Simulation summary

compound & symmetry & case & theory & calculated gap between filled and empty levels [eV] \\
\hline
SnSi & Pmma & Ga_Si, 25% Ga & PBEsol & 0.000 \\